Calculated properties

Fe2Pt4Ni5 (C2/m), neutral Ni vacancy (next to 3 Fe, 5 Ni and 4 Pt), 33-atom cell, from the pure elements by r2SCAN → formation enthalpy 1.51 eV
gallium aluminum antimonide GaAlSb2 (#21), neutral Sb-on-Ga antisite (site 1 of 2), vs. pure elements, 24 atoms/cell by HSE06 (remark: doubtful: it includes the strain energy of another functional's geometry) → formation enthalpy 2.20 eV
gallium aluminum antimonide Ga2Al3Sb5 (#119), neutral Sb interstitial, vs. pure elements, 30 atoms/cell by r2SCAN → formation enthalpy 3.89 eV
BaMg2As2 (I4/mmm), neutral As vacancy, 45-atom cell, from the pure elements by AM05 (remark: doubtful: it includes the strain energy of another functional's geometry) → formation enthalpy 2.84 eV
tugtupite (Na4BeAlSi4O12Cl), neutral Si vacancy defect, vs. pure elements, 46 atoms/cell by HSE06 → formation enthalpy 16.00 eV
Y-Pd-Ga-Sn compound Y2Pd4GaSn3 (#115), neutral Sn vacancy defect (5-fold site), vs. pure elements, 30 atoms/cell by HSE06 (remark: doubtful: it includes the strain energy of another functional's geometry) → formation enthalpy 1.87 eV
Ta5C2N3 (P-6m2), neutral N interstitial, 40-atom cell, from the pure elements by r2SCAN → formation enthalpy -0.57 eV
Ge3Si (#6), neutral Si vacancy defect (site 3 of 4), 64-atom host supercell, Si-rich regime by PBEsol (remark: doubtful) → formation enthalpy 1.98 eV
Rh-Co compound Rh7Co (#225), neutral Co vacancy defect, 32-atom host supercell, Rh-rich regime by HSE06 (remark: not the ground state; doubtful: it includes the strain energy of another functional's geometry) → formation enthalpy 2.39 eV
indium gallium aluminum antimonide InGa6AlSb8 (#1), neutral Sb vacancy defect (site 3 of 8), vs. pure elements, 32 atoms/cell by HSE06 (remark: doubtful: it includes the strain energy of another functional's geometry) → formation enthalpy 3.21 eV
lanthanum palladium nickel antimonide La2Pd4NiSb3 (#115), neutral Pd vacancy defect (site 2 of 3), vs. pure elements, 30 atoms/cell by SevenNet-l3i5 (machine-learned potential) → formation enthalpy 0.82 eV
Cd3Zn3S5Se (#1), neutral Zn vacancy defect (site 1 of 3), vs. pure elements, 24 atoms/cell by MACE-MPA-0 (machine-learned potential) → formation enthalpy 2.82 eV
Pb2CoTeO6 (C2/m), neutral O vacancy (site 2 of 2), 30-atom cell, from the pure elements by r2SCAN → formation enthalpy 2.37 eV
Ta-W-Mo compound TaW2Mo4 (#107), neutral Ta-on-W antisite (8-fold site), vs. pure elements, 35 atoms/cell by BEEF-vdW (remark: doubtful: it includes the strain energy of another functional's geometry) → formation enthalpy -0.44 eV
copper titanium oxide Cu2Ti3O8 (#12), neutral Ti vacancy defect (site 1 of 2), vs. pure elements, 26 atoms/cell by HSE06 (remark: not the ground state; doubtful: it includes the strain energy of another functional's geometry) → formation enthalpy 15.40 eV
neptunium gold silicide NpAu2Si2 (#139), neutral Au-on-Si antisite, vs. pure elements, 25 atoms/cell by r2SCAN (remark: doubtful: it includes the strain energy of another functional's geometry) → formation enthalpy 0.21 eV
UAsTe (#129), neutral U vacancy defect, vs. pure elements, 24 atoms/cell by PBEsol → formation enthalpy 1.48 eV
magnesium zinc sulfide MgZn2S3 (#157), neutral S vacancy defect (next to 1 Mg and 3 Zn), vs. pure elements, 36 atoms/cell by AM05 (remark: doubtful: it includes the strain energy of another functional's geometry) → formation enthalpy 3.78 eV
Fe3Pd13 (Amm2), neutral Pd vacancy (site 4 of 7), 32-atom cell, Pd-rich by SevenNet-0 (machine-learned potential) → formation enthalpy 0.73 eV
cadmium mercury sulfide Cd2HgS3 (#156), neutral Hg-on-Cd antisite (site 2 of 2), vs. pure elements, 24 atoms/cell by r2SCAN → formation enthalpy 1.21 eV
Hf2RhNiCu2Al2 (#115), neutral Ni vacancy defect, vs. pure elements, 32 atoms/cell by PET-OMat-S (machine-learned potential) → formation enthalpy 1.62 eV
CaCu2Ge (P63/mmc), neutral B interstitial, 32-atom cell, from the pure elements by LDA (remark: doubtful: it includes the strain energy of another functional's geometry) → formation enthalpy 1.53 eV
Hf-Ir-Al compound HfIr4Al3 (#123), neutral Hf vacancy defect, vs. pure elements, 32 atoms/cell by PBEsol → formation enthalpy 3.75 eV
MgCdHg6S8 (P-42m), neutral S-on-Hg antisite (site 2 of 3), 32-atom cell, from the pure elements by LDA (remark: doubtful: it includes the strain energy of another functional's geometry) → formation enthalpy 1.94 eV